Simulation summary

| compound | space group | functional | formation enthalpy [eV per atom] |
|---|---|---|---|
| ordered MgTe0.25Se0.75 | Cm, #8 | DFT (LDA) | -1.12 |